wurtzite AlN, H interstitial neighboring an Y-on-Al substitution (Hᵢ–Y_Al), q = +1, point group Cs
functional: RPBE at r2SCAN's lattice
bond length r(H–N) in the defect centre: 1.031 Å
d(H···N) from the defect H to the closest acceptor it faces: 2.104 Å